Computed values

Formula  Case  Theory  Remark  Result
a free-standing (001) film of 7 cation layers cut from polar orthorhombic (Pca21) Hf0.5Zr0.5O2  polar axis c, Hf and Zr in alternate planes, bare, faces named by its polarization as cut  HSE06 on r2SCAN+rVV10 geometries  not checked against measurements; the film left that phase as it relaxed, and what it became depends on the search  surface excess energy per unit area relative to the parent crystal, averaged over both sides 1.290 J/m^2; energy with respect to the bulk monoclinic (P21/c) phase 371.3 meV per cation; vacuum level difference between the polar faces (positive minus negative) 0.08 eV
Pca2_1 ZrO2 (001) slab in vacuum (3 cation layers)  polar axis c, bare  PBEsol on r2SCAN+rVV10 geometries  not checked against measurements; includes the effect of the field from its faces' net charge; it may have no barrier to the lower form; only metastable  surface excess energy per unit area relative to the parent crystal, averaged over both sides 2.072 J/m^2; energy with respect to the bulk monoclinic (P21/c) phase 1202.9 meV per cation
a free-standing (0001) film of 6 cation layers cut from wurtzite (P63mc) ZnO  bare  PBEsol on r2SCAN+rVV10 geometries  not checked against measurements; the relaxation didn't fully converge; unsure, as the film's gap is nearly or fully closed in r2SCAN+rVV10; includes the effect of the field from its faces' net charge; it may have no barrier to the lower form; only metastable  surface excess energy per unit area relative to the parent crystal, averaged over both sides 1.656 J/m^2; relative energy (bulk P63mc wurtzite taken as zero) 311.4 meV per cation